DFT results

We ran GGA-PBEsol on aluminum tantalate (Pbcn) (-1% uniaxial strain along [010]) and found that its d_max from Ta to its first coordination shell is 2.069 angstrom and its mean transverse normal strain is 0.295 %.